Simulation summary

Calculations on the (100) surface of Mg2Zn3S5 (I-4m2) (5.8 Å film) with HSE yield a mean distance to the nearest neighbour of 2.325 Å, a distance between the film's outermost nuclei of 4.109 Å and a shortest distance between two atoms of 2.275 Å.
Calculations on a slab model of the (10-10) surface of CuSe2 (copper diselenide) (~10 Å thick, outermost Se replaced by Te) with GGA-PBEsol yield a mean distance to the nearest neighbour of 2.464 Å, a height between the outermost atoms of 9.355 Å and a distance from a replaced site to the nearest atom of the rest of the film of 2.581 Å.
Calculations on tetragonal Cu8Co(001) (I4/mmm) (7.1 Å thick film) with r²SCAN yield a mean distance to the nearest neighbour of 2.495 Å, a distance between the film's outermost nuclei of 5.348 Å and a shortest distance between two atoms of 2.485 Å.
Calculations on a nanosheet of rhombohedral GaInSSe2 (R3m) (1 ML) with r2SCAN+D3(BJ) yield a mean distance to the nearest neighbour of 2.425 Å, a height between the outermost atoms of 6.270 Å and a lattice constant a of 3.877 Å.